Simulation summary

* 5-cation-layer free-standing (111) slab of cubic P-43m ZrO<sub>2</sub>, at -3% biaxial strain, bare, held to its symmetry: LDA on r²SCAN+rVV10 geometries (remark: not checked against measurements) energy of the equally strained crystal that it was cut from relative to the bulk monoclinic (P21/c) phase without strain 84.0 meV per cation
* isolated slab with 8 metal-atom layers built from bulk ferroelectric Pca21 Hf<sub>0.5</sub>Zr<sub>0.5</sub>O<sub>2</sub> in the (110) orientation, polar axis c, Hf and Zr in alternate planes, at -3% biaxial strain, bare: r²SCAN on r²SCAN+rVV10 geometries (remark: not checked against measurements) energy of the equally strained crystal that it was cut from relative to the bulk monoclinic (P21/c) phase without strain 157.2 meV per cation
* a free-standing (011) film of 8 cation layers cut from polar orthorhombic (Pca21) HfO2, polar axis c, at -3% biaxial strain, bare: LDA on r²SCAN+rVV10 geometries (remark: not checked against measurements) energy of the equally strained crystal that it was cut from relative to the bulk monoclinic (P21/c) phase without strain 87.9 meV per cation